Calculated properties

When interstitial Ga in ZrSiO4 [I41/amd] (in the lowest form on its migration path) is calculated with r²SCAN (remark: not checked against measurements), the relaxation volume at charge +3, Fermi level at the top of the valence band is 11.4 Å^3 and the trace of the relaxation volume tensor for q = +3, EF at the CBM is 24.6 Å^3.
We ran r²SCAN on a complex of titanium incorporated on the hafnium sublattice and interstitial hydrogen in ferroelectric orthorhombic hafnium(IV) oxide (charge 0, C1 symmetry, local vibrational mode: the highest of 3, mainly a stretch of O-H) and found that its fraction of the mode's kinetic energy localized on the defect's H atom is 0.94 and its mode kinetic energy fraction on O at 0.97 Å from the defect's H is 0.06.